Computed values

- paraelectric LiTaO₃, at 12 GPa: AM05 me* 0.64 m0